{"formula": "dissociation of adsorbed AlH(CH3)2 into adsorbed Al(CH3)2 and H on Al/Rh-terminated RhAl(110) with 5.9 preadsorbed Cl atoms per nm²", "case": "1.01 nm² cell", "xc": "rev-vdW-DF2", "remark": "this method puts whole depositions too far uphill; a bond is so stretched that an adsorbate may be little more than its pieces; the layer rearranges into a higher form than its reference, and a lower one may exist; it may split as it lands", "surface reaction energy ΔE, each adsorbate in its own cell [eV]": -0.08}
{"formula": "Ni on Si's site near the interface of pseudomorphic Si0.75Ge0.25 on Si(001)", "case": "2.1 Å into the Si0.75Ge0.25 from interface 1, at a site bonded to 4 Si", "xc": "HISS", "remark": "one site in one model", "U_eff (q = 0) [eV]": 0.65, "U_eff (q = -1) [eV]": 0.40}
{"formula": "C_2O≡Si• center near the SiO2/3C-SiC(001) interface", "case": "0.8 Å into the 3C-SiC from interface 1, total charge +1, reaction: Si-H + H on an anion → bare Si + H2", "xc": "HISS", "remark": "one path at one site in one model; the same calculation in HSE06 missed its lab check", "energy of the initial state relative to the neutral dangling bond alone, H2 in the gas and a hole at the valence edge of 3C-SiC [eV]": -2.35, "energy of the final state relative to the neutral dangling bond alone, H2 in the gas and a hole at the valence edge of 3C-SiC [eV]": -1.97}
{"formula": "amorphous In-Ga-Zn oxide (In:Ga:Zn = 3:1:2)", "case": "O atom (bonded to 4 In; 3.14 Å from the defect) at an O vacancy holding two H (charge +2; as one H on metal and a hydroxyl; the missing O was bonded to 1 In and 2 Zn; nearest metals Zn at 1.9 Å, Zn at 2.0 Å, In at 2.1 Å, In at 3.3 Å and Ga at 3.4 Å)", "xc": "r2SCAN", "remark": "such values missed their lab check; a learned potential made the glass", "¹⁷O quadrupolar coupling constant C_Q [MHz]": 2.57, "electric field gradient asymmetry parameter": 0.62}
{"formula": "adsorbate-free Cu(111)", "case": "intact adsorbed Hf(NEtMe)4, coverage 0.67 per nm²", "xc": "r2SCAN on r2SCAN+rVV10 geometries", "Φ (with adsorbate) [eV]": 3.57}
{"formula": "the aqueous oxidation of the Si-Si bond of Si(OH)3-SiH2SiH3 (a cluster model of silicon) by H2O2", "case": "3 further explicit waters, etchant at 1 mol/L, multistep oxidation", "xc": "PBE0-D3(BJ)/SMD//B3LYP-D4", "remark": "this method missed its lab check; the change with temperature is unreliable", "log₁₀(k_TST/s⁻¹) per bond (80 °C, [etchant] = 1 M)": -1.8}
{"formula": "amorphous Ga-Zn oxide (Ga:Zn = 5:1)", "case": "Ga atom (bonded to 4 O; 2.87 Å from the defect) at an O vacancy (charge +2; the missing O was bonded to 3 Ga; nearest metals Ga at 2.1 Å, Ga at 2.6 Å, Ga at 2.7 Å, Ga at 2.9 Å and Ga at 3.8 Å)", "xc": "r2SCAN", "remark": "not checked against measurements; a learned potential made the glass; includes a lasting rearrangement of the glass; without the cell's charged background, about 0.2 eV higher per unit of positive charge; with the core hole its sign may differ", "ΔE_B(Ga 1s, initial state) with respect to the pristine-film Ga average [eV]": 0.73, "initial-state Ga 1s core-level shift (CLS) from the same atom's binding energy in the pristine structure [eV]": 0.12}
{"formula": "reorganized amorphous Al2O3 surface with OH termination after HF adsorption to a coverage of 1.8 nm⁻²", "case": "1.11 nm² cell", "xc": "RPBE//r2SCAN+rVV10", "remark": "a rebuilt layer, which a real surface needn't reach; one patch of a glass that a learned potential made", "ΔV_vac relative to the unmodified surface, referenced to the bulk-like potential in the slab interior [eV]": 0.45}
{"formula": "amorphous oxide with a metal composition of In:Ga:Zn = 2:3:1", "case": "defect-free, quenched sample 8", "xc": "LAK ΔSCF on r2SCAN geometries", "remark": "such values missed their lab check; a learned potential made the glass", "change in the site-averaged binding-energy spacing ΔE_B(O 1s − In 3d) on going from crystalline In2O3 to the sample [eV]": 0.24, "Δ[E_B(O 1s) − E_B(Ga 2p)] (mean binding energies, relative to crystalline β-Ga2O3) [eV]": -0.15, "change in the site-averaged binding-energy spacing ΔE_B(O 1s − Zn 2p) on going from crystalline ZnO to the sample [eV]": -0.14}
{"formula": "hydrogen-terminated silicon (110) with one Si-H bond per top-layer atom", "case": "etch step (*Si)(*SiH)2Si• + CF4(g) → (*Si)(*SiH)2SiF + CF3(g) (the dangling bond taking F from CF4), 1.25 nm² cell", "xc": "HSE06-D3(BJ)//r2SCAN+rVV10", "remark": "this method missed its lab check on barriers; semilocal DFT tends to lower or remove radicals' barriers", "ΔE‡ relative to the adsorbed reactants [eV]": 1.57, "E_TS (relative to separated reactants) [eV]": 1.45, "E_a,rev (from adsorbed products) [eV]": 1.72, "maximum energy increase from any state to any later state along the reaction path, counting desorption [eV]": 1.57}
{"formula": "the aqueous cleavage of the Zr-O bond of Zr(OSiH3)2(OH)-OSiH3 (a cluster model of a silicate of Zr) by F⁻", "case": "3 further explicit waters, etchant at 1 mol/L, a path on which the metal first binds the new group", "xc": "ωB97M-V/SMD//B3LYP-D4", "remark": "this method missed its lab check; includes the metal's uptake of water; the metal may hold too few waters; forms with a further bridge, which can be much lower, were left out", "electronic energy of the post-reaction complex with respect to the separated reactants [kJ mol⁻¹]": -117.6}
{"formula": "regular near-interface Zr-O bond for (100)-oriented orthorhombic Hf0.5Zr0.5O2 on amorphous SiO2", "case": "0.6 Å into the orthorhombic Hf0.5Zr0.5O2 from interface 1, total charge 0, reaction: Zr-O + H2O → Zr-OH + H-O", "xc": "HSE06", "remark": "one path at one site in one model; not checked against measurements", "initial-state energy relative to the isolated neutral site and gas-phase H2O [eV]": 0.21, "energy of the final state with respect to the neutral site plus free H2O [eV]": -0.19}
{"formula": "the aqueous cleavage of the Ge-O bond of Ge(OH)3-OGe(OH)3 (a cluster model of GeO2) by OH⁻", "case": "1 further explicit water, etchant at 1 mol/L, associative path", "xc": "ωB97M-V/SMD//B3LYP-D4", "remark": "this method missed its lab check; with so few waters the separated reactants lie too high, so the etchant seems too reactive", "complexation free energy at 25 °C (reactant complex minus separated reactants) [kJ mol⁻¹]": -47.8, "ΔG_TS1 referenced to the separate reactants (Ge–O bond making and H transfer, T = 25 °C) [kJ mol⁻¹]": -28.9, "G_rel of the intermediate (adduct, 25 °C, separated reactants as reference) [kJ mol⁻¹]": -59.7, "Gibbs free energy of TS2 (Ge–O bond cleavage) relative to the separated reactants at 25 °C [kJ mol⁻¹]": -22.6, "ΔG of the product complex vs. separated reactants (25 °C) [kJ mol⁻¹]": -52.1}
{"formula": "Ga2O3 in the amorphous state", "case": "O atom (bonded to 2 Ga; 2.62 Å from the defect) at an O vacancy (charge +2; the missing O was bonded to 3 Ga; nearest metals Ga at 1.9 Å, Ga at 2.1 Å, Ga at 2.4 Å, Ga at 3.5 Å and Ga at 3.5 Å)", "xc": "r2SCAN", "remark": "not checked against measurements; a learned potential made the glass; without the cell's charged background, about 0.2 eV higher per unit of positive charge; with the core hole its sign may differ", "ΔE_B(O 1s, initial state) with respect to the pristine-film O average [eV]": -0.73, "initial-state O 1s core-level shift (CLS) from the same atom's binding energy in the pristine structure [eV]": 0.35}
{"formula": "the reaction Zn(C2H5)2* → Zn(C2H5)* + C2H5* on Mo(110) precovered with 2.3 (Cp) per nm²", "case": "1.75 nm² cell", "xc": "RPBE//rev-vdW-DF2", "remark": "no saddle was found on the path; the clean surface's cell may differ in width", "difference in the proposed energy profile's maximum, precovered minus clean surface, with the gas phase as energy zero [eV]": 1.00}
{"formula": "the aqueous cleavage of the Sc-N bond of ScF2(H2O)-NHSc(OH)2(H2O) (a cluster model of ScN) by OH⁻", "case": "3 further explicit waters, etchant at 1 mol/L, hydrolysis", "xc": "r2SCAN-D4/SMD//B3LYP-D4", "remark": "this method missed its lab check; the metal has fewer neighbors than in many solids, so may react far more easily than its film; the metal may hold too few waters; ωB97M-V's barriers on metals are below measured ones; forms with a further bridge, which can be much lower, were left out", "ΔG‡ at 25 °C (maximum rise in G from the reactants or any prior minimum) [kJ mol⁻¹]": 43.4, "log₁₀(k_TST/s⁻¹) per bond (25 °C, [etchant] = 1 M)": 5.2}
{"formula": "wurtzite AlN", "sg": "P63mc", "case": "Zn on Al's site next to a vacancy of Al, net spin 3 μB at charge -1 and 2 μB at charge -2", "xc": "HSE06", "remark": "the spin is unsure; the pair isn't bound at some charges; such values missed their lab check", "Franck–Condon relaxation energy in charge state -1 after a vertical transition from charge state -2 [eV]": 0.59, "Huang–Rhys factor on the q = -1 potential energy surface, starting from the q = -2 structure": 8.9, "effective vibrational energy ħΩ of the charge -1 state along the -1/-2 configuration coordinate [meV]": 55, "Franck–Condon relaxation energy in charge state -2 after a vertical transition from charge state -1 [eV]": 0.62, "Huang–Rhys factor on the q = -2 potential energy surface, starting from the q = -1 structure": 8.8, "effective vibrational energy ħΩ of the charge -2 state along the -1/-2 configuration coordinate [meV]": 60}
{"formula": "reactant complex of the gas-phase protolysis Pt(CH3)2(cod) + H2O2 → Pt(CH3)(OOH)(cod) + CH4", "case": "singlet; cod: 1,5-cyclooctadiene", "xc": "ωB97M-V//ωB97X-D3(BJ)", "remark": "not checked against measurements", "H(298 K) − ΣH(free reactants, 298 K) [kJ mol⁻¹]": -31.0}
{"formula": "ordered Hf0.5Zr0.5O2", "sg": "Pc", "case": "(Ga_Hf–N_O) defect complex, polar orthorhombic phase, Hf and Zr in alternate (001) planes, charge +1, spin 1/2, on the O site with 2 Hf and 1 Zr at a mean 2.11 Å, about C1 symmetry, nucleus: N with 1 O at 1.38 Å, 1 Ga at 1.92 Å and 1 Zr at 2.40 Å, part of the defect and with the most spin", "xc": "r2SCAN on HSE06 geometries", "¹⁴N nuclear quadrupole coupling constant [MHz]": -5.32, "N↑ − N↓ in the atom's Voronoi cell [electrons]": 0.784}
{"formula": "monoclinic hafnium(IV) oxide", "case": "(W_Hf–V_O) defect complex, charge -2, spin 1, on the O site with 3 Hf at a mean 2.08 Å, about C1 symmetry, nucleus: O with 2 Hf at 2.03 to 2.14 Å and 1 W at 2.06 Å, 2.06 Å from the atom with the most spin", "xc": "r2SCAN on HSE06 geometries", "remark": "the ground state is unsure", "¹⁷O NQCC [MHz]": -2.07, "N↑ − N↓ in the atom's Voronoi cell [electrons]": 0.123}
{"formula": "gas-phase reaction Mo(N(CH3)2)4 + cyclo[OSiH2OSiH2] → Mo(OSiH2OSiH2N(CH3)2)(N(CH3)2)3", "case": "second reactant: a molecular model of a siloxane ring of two Si; surface modeled: silica", "xc": "PBE0-D3(BJ)//ωB97X-D3(BJ)", "remark": "not checked against measurements", "enthalpy of reaction at 298 K [kJ mol⁻¹]": -130.4}
{"formula": "polar orthorhombic (Pca21) ZrO2 with Er on 6.25% of the cation sites and compensating vacancies on 1.56% of the O sites", "case": "(001) film at 0% biaxial strain, one quasi-random Zr30Er2O63 cell, uniform polarization reversal with oxygen crossing the cation planes, through Pbcm", "xc": "r2SCAN+rVV10", "remark": "this method missed its lab check; real films switch at far lower fields", "forward intrinsic coercive field (maximum-slope estimate from the switching path) [MV/cm]": 15.5, "backward intrinsic coercive field (maximum-slope estimate from the switching path) [MV/cm]": 14.4}
{"formula": "gas-phase dissociative electron attachment e⁻ + BMe2(NEt2) → BMe(NEt2)⁻ + CH3", "xc": "CCSD(T)//ωB97X-D3(BJ)", "remark": "not checked against measurements", "reaction threshold energy from thermochemistry at 0 K [eV]": 4.34}
{"formula": "pristine Ir(111) surface", "case": "reaction MoCl5 → MoCl4* + Cl* (dissociative adsorption), 1.02 nm² cell", "xc": "RPBE//r2SCAN+rVV10", "remark": "not checked against measurements", "binding energy before reaction (negative if bound) [eV]": -1.26, "ΔE_rxn from the separated reactants to the product [eV]": -1.38, "ΔE_rxn from the separated reactants to the product, at the most favourable site found [eV]": -1.45}